According to GGA-PBE, Ca3PF3 (space group Pm-3m) has a calculated E_gap of 2.3 eV.
At the GW (G0W0 from PBE) level, LuNbO4 (space group P-4m2, tetragonal) (remark: doubtful: the step to a band edge, which was taken from another method's bands, may not hold here) shows a calculated E_gap of 1.2 eV.